| compound | space group | theory | CBM effective mass [m₀] |
|---|---|---|---|
| Cl5Cs2MoS | I4mm | r2SCAN+U+rVV10 | 11.00 |